Task: estimate the HSE06 result for BiCaCu (#216) (remark: doubtful: it includes the strain energy of another functional's geometry).
Answer: energy relative to the P63/mmc structure 31.97 meV/atom

Task: estimate the GGA-PBEsol result for LaS₄V (#88).
Answer: elastic constant C33 91.16 GPa, elastic constant C44 18.29 GPa, Poisson's ratio (Hill average) 0.402, longitudinal speed of sound in a polycrystal 4.710 km/s, transverse speed of sound in a polycrystal 1.905 km/s and elastic Debye temperature 226.4 K

Task: estimate the LDA result for AuS2Br (C2221) (remark: doubtful: it relaxed to a cell whose proportions differ from the given one's by over 8%; without LO-TO splitting).
Answer: top optical phonon 622 cm⁻¹

Q: What does GGA-PBEsol give for a freestanding sheet of anhydrous magnesium chloride (MgCl₂) (ε_biax = +0.5% in plane) (remark: without LO-TO splitting)?
A: The top optical phonon is 392 cm⁻¹.

Task: estimate the rev-vdW-DF2 result for HfS₈Sn₂V (#156) (biaxial ε∥ = +1%, (0001) plane).
Answer: density of states within about 0.4 eV of the Fermi level 0.264 states/eV per atom, spin polarisation near the Fermi level 77.93 %, largest spin moment on one atom 1.213 μB, energy relative to the unstrained cell 1.914 meV/atom and mean in-plane stress, positive in tension 1.383 GPa

Q: What does HISS give for Lu₃S₄ (#220)?
A: The theoretical band gap is 0.0 eV.

Task: estimate the LAK result for O₁₂Se₃W (#5) (+2% strain applied along the [001] axis).
Answer: theoretical band gap 0.6 eV

Task: estimate the r²SCAN result for AlHfNiPd (#187).
Answer: lattice constant a 4.152 Å, lattice constant c 8.308 Å, density 9.925 g/cm³ and mean distance to the nearest neighbour 2.558 Å